Simulation summary

gaseous RuFCl2, name: dichlorofluororuthenium; PBE0-D3(BJ)//ωB97X-D3(BJ) (remark: not checked against measurements); vertical ionization energy 9.89 eV; vertical electron affinity 2.74 eV; adiabatic electron affinity 3.33 eV; anion vertical detachment energy 3.99 eV
conversion of adsorbed CH₃C(O)C(CH)CH₂ and adsorbed oxygen into adsorbed CH₂C(CH)C(CH₂)O and adsorbed OH on Ru(101̄1); harmonic transition-state theory on rev-vdW-DF2 (remark: this method missed its lab check on barriers; the barrier may be too low, as DFT didn't follow the whole path); log10 of the forward rate constant in s⁻¹ (200 °C, per site at unit coverages) -0.2; log10 of the forward rate constant in s⁻¹ (300 °C, per site at unit coverages) 2.1; log10 of the forward rate constant in s⁻¹ (400 °C, per site at unit coverages) 3.7; log10 of the backward rate constant in s⁻¹ (300 °C, per site at unit coverages) 5.3
dimerized Ge(100)-(2×1) slab with one Ge–SH and one Ge–H bond per dimer (all Ge–SH on the same side of the row), band of the Ge-H stretch of GeH bonded to three Ge (4 modes per cell), in-plane cell area of 1.3 nm²; r2SCAN+rVV10; harmonic wavenumber of the band's lowest mode 2056 cm-1; harmonic wavenumber of the band's highest mode 2080 cm-1
CSL Σ=3 asymmetric tilt boundary in fcc Rh, with (331) of one grain facing (5 5 11) of the other and a common [11̄0] tilt axis; DFT-r2SCAN; shortest Rh-Rh distance 2.57 Å
cubic diamond (C), H on a lattice site (H(C)); DFT-HSE06; distance from the H atom to its nearest neighbour, C (charge +1) 1.06 Å; displacement of the H atom from the lattice site (charge +1) 0.63 Å; distance from the H atom to its nearest neighbour, C (charge 0) 1.07 Å; displacement of the H atom from the lattice site (charge 0) 0.59 Å; distance from the H atom to its nearest neighbour, C (charge -1) 1.08 Å; displacement of the H atom from the lattice site (charge -1) 0.59 Å
Mo(PF₃)₂* → Mo(PF₃)* + PF₃* on Si-terminated tetragonal MoSi₂(112); RPBE//rev-vdW-DF2 (remark: the top lies below the separated reactants or products); activation barrier from the adsorbed reactant 1.23 eV
CH3CH2CH3 adsorbed on N-terminated ε-TaN(10-11); rev-vdW-DF2; zero-point energy change on adsorption 0.01 eV; net Bader charge on the adsorbate -0.04 e; work function change on adsorption (one adsorbate per 1.12 nm²) -0.45 eV; highest harmonic wavenumber of the adsorbate 3030 cm-1
hydrogen atom in an interstitial hole at the Σ5 (210)[001] symmetric tilt coincidence-site-lattice boundary in CsCl-structure RuAl, one segregated atom for every 1.19 nm² of boundary; DFT-r2SCAN (remark: not checked against measurements; the host has moments that may be an artifact); Rice-Wang change in the work of separation per solute atom (negative if embrittling) (solute left where the cleavage finds it) -0.64 eV; change in the work of separation per area (solute left where the cleavage finds it) -0.09 J/m²; free-surface segregation energy from an interstitial site in bulk RuAl (negative if bound) (solute left where the cleavage finds it) -1.05 eV
gaseous GeCp2, name: bis(cyclopentadienyl)germanium; binary-encounter-Bethe (BEB) theory on Hartree-Fock orbitals with an ωB97M-V threshold (remark: not checked against measurements); peak total electron-impact ionization cross section 25.8 Å²; electron energy at the peak of the ionization cross section 69 eV
hydroxylated m-HfO₂(1̄11) (2.3 terminal OH and 2.3 μ-OH per nm²), band of the bend of OH bonded to two Hf (the higher in wavenumber of 2 such; one mode per cell) at the reacting site before the step O-H* + SiMe3Cl → O-SiMe3* + HCl, in-plane cell area of 1.3 nm²; rev-vdW-DF2 (remark: not checked against measurements); infrared intensity (per cell, field normal to the surface) 0.2 km/mol
low-cristobalite SiO₂(101) (single-silanol coverage: 4.9 nm⁻²), band of the O-H stretch of OH bonded to Si (2 modes per cell) at the reacting site before the step O-H* + Si(nPr)Cl3 → O-Si(nPr)Cl2* + HCl, in-plane cell area of 1.6 nm²; rev-vdW-DF2 (remark: such values missed their lab check in r2SCAN+rVV10); harmonic wavenumber (intensity-weighted mean) 3622 cm-1
low-density amorphous InGaZnO₄ (5.24 g/cm³), O atom (bonded to 1 In and 2 Zn; 3.82 Å from the defect) at interstitial H (charge +1; as a hydroxyl; nearest metals Zn at 2.5 Å, Zn at 2.6 Å, Zn at 2.6 Å, In at 2.7 Å and In at 3.2 Å); HSE06 on r2SCAN geometries (remark: such values missed their lab check; a learned potential made the glass; includes a lasting rearrangement of the glass); quadrupole coupling C_Q of ¹⁷O 5.16 MHz
step N₂H₄* + F* → NH₂NH* + HF* on Mo(110) with a preadsorbed F coverage of 7.1 nm⁻², in-plane cell area 1.12 nm²; harmonic transition-state theory on rev-vdW-DF2 (remark: this method missed its lab check on clean surfaces' barriers; the layer rearranges into a higher form than its reference, and a lower one may exist; an adsorbed state may be short-lived); log10 of the backward rate constant in s⁻¹ (300 °C, per site at unit coverages) 10.4
the Σ3 (110) twist grain boundary in fluorite CoSi2; DFT-r2SCAN (remark: may include another fault beside the boundary; a lower structure may exist); radius of the largest interstitial hole, to the nearest nucleus 2.31 Å
amorphous In-Ga-Zn oxide (In:Ga:Zn = 10:1:1), In atom (bonded to 5 O; 3.41 Å from the defect) at an O vacancy (charge 0; the missing O was bonded to 4 In; nearest metals In at 1.9 Å, In at 2.1 Å, In at 2.3 Å, In at 2.3 Å and In at 3.4 Å); DFT-r2SCAN (remark: not checked against measurements; a learned potential made the glass; with the core hole its sign may differ); initial-state In 1s binding-energy shift (relative to its element's mean in the defect-free film) 0.25 eV; initial-state In 1s binding-energy shift (relative to the same atom without the defect) -0.06 eV
isolated K⁰–Sb⁰ atom pair, different orbitals for different spins, lowest state found; scalar-relativistic ωB97M-V (remark: unlike r2SCAN's); net number of unpaired spins (0.25 Å apart) 2